Simulation summary

compound & symmetry & case & theory & result \\
\hline
BiAsSe3 & C2/m & - & the study of doping limits (r2SCAN+rVV10, against HSE06's band edges) & VBM-referenced Fermi energy at the hole-doping limit 0.14 eV \\
Nb8Al7MgSr15KO48 & R3m & neutral O vacancy & DFT-r2SCAN & total magnetic moment change ΔM upon vacancy formation 0.00 Bohr magnetons \\